When InP (100) (F-43m) covered by CuI (100) (F-43m), lattice match 2 is calculated with r²SCAN+rVV10 with dielectric-dependent hybrid r²SCAN band edges (remark: not checked against measurements), the valence offset (film less substrate) is 0.57 eV and the conduction offset (film less substrate) is 1.98 eV. When R-3m Cs2O(10-14) on Cmcm Sr3Sn2O7(100) is calculated with r²SCAN+rVV10 with HSE06 band edges, the valence offset (film less substrate) is 1.42 eV and the conduction offset (film less substrate) is -0.44 eV. We ran r²SCAN+rVV10 with HSE06 band edges on Pmn21 Cu2CdSiSe4(010) on P-3m1 Mg3Sb2(10-11) and found that its valence offset (film less substrate) is -1.32 eV and its conduction offset (film less substrate) is -0.26 eV. We ran r²SCAN+rVV10 with HSE06 band edges on AgGaS2 (101) (I-42d) covered by CsAu (110) (Pm-3m) and found that its valence offset (film less substrate) is 0.92 eV and its conduction offset (film less substrate) is -0.28 eV. When AgGaSe2 (110) (I-42d) covered by MgGeP2 (110) (I-42d), lattice match 2 is calculated with r²SCAN+rVV10 with dielectric-dependent hybrid r²SCAN band edges (remark: this method missed its lab check), the valence offset (film less substrate) is -0.02 eV and the conduction offset (film less substrate) is 0.64 eV. We ran r²SCAN+rVV10 with HSE06 band edges on MoSe2 (0001) (P63/mmc) covered by TmN (100) (Fm-3m) (remark: 4f levels left out) and found that its valence offset (film less substrate) is 0.73 eV and its conduction offset (film less substrate) is 0.26 eV. We ran r²SCAN+rVV10 with HSE06 band edges on R-3 MnTiO3(0001) on P-3m1 BaMg2Bi2(0001) and found that its valence offset (film less substrate) is -3.03 eV and its conduction offset (film less substrate) is -0.25 eV. When F-43m LiAlSi(110) on P-4m2 HgCdTe2(100) [zincblende (110)] is calculated with r²SCAN+rVV10 with HSE06 band edges, the valence offset (film less substrate) is 0.88 eV and the conduction offset (film less substrate) is 0.91 eV.